PBEsol on HSE06 geometries gives a nearest-neighbor Pd$_\text{Si}$–H$_\text{i}$ pair in Si-I (charge 0, spin 1/2, about C1 symmetry, nucleus: Si with 1 H at 1.70 Å, 3 Si at 2.32 to 2.37 Å and 1 Pd at 2.44 Å, 4.04 Å from the atom with the most spin) (remark: the isotropic part lacks core polarization) an isotropic part of the ²⁹Si hyperfine tensor of -17.3 MHz and a ²⁹Si anisotropic hyperfine parameter b (with A∥ = a + 2b) of -9.52 MHz.